Calculated properties

hexagonal SrRu$_{6}$BAs$_{3}$ (P$\bar{6}$m2)
functional: DFT (PBE)
calculated density: 9.30 g/cc
energy above the lowest-energy combination of other phases: 240 meV atom⁻¹
cohesive energy: 5.38 eV atom⁻¹
N(E$_{F}$): 1.00 per eV per atom

rhombohedral BaHfF$_{6}$ (R$\bar{3}$)
functional: DFT (r2SCAN)
cell volume per atom: 14.8 Å3/atom

hexagonal PaCo$_{3}$B$_{2}$ (P6/mmm)
functional: DFT (r2SCAN)
net magnetization: 0.12 μB/atom

cubic BPS$_{3}$ (P2$_{1}$3)
functional: DFT (r2SCAN)
cell volume per atom: 31.9 Å3/atom